First-principles data

compound & case & functional & remark & transition level above valence band of In0.5Ga0.5As (+2/0) [eV] \\
\hline
C on Ga's site with added H near the interface of Al2O3 on cation-terminated In0.5Ga0.5As(001) & 2.9 Å deep in In₀.₅Ga₀.₅As, from interface 1 at its cation-terminated top (001) face bordering Al₂O₃ & HISS & one site in one model; includes a wider rearrangement of the stack; the defect moves or rebonds away from this site; the same calculation in HSE06 missed its lab check & 0.24 \\